DFT results

| Crystal | Case | Functional | Remark | Shortest bond from adsorbate Ru to surface W [Å] |
|---|---|---|---|---|
| RuCp2 adsorbed on bare WC(0001), ending in W | molecular adsorption, coverage 1.14 nm⁻² | rev-vdW-DF2 | partly dissociated, with a bond stretched by over 18% | 2.54 |